Computed values

Within DFT-LDA, ordered Cs₀.₅Rb₀.₅VN₂ (F-43m) (remark: doubtful) is found to have a hole effective mass (harmonic mean over directions) of 0.253 mₑ.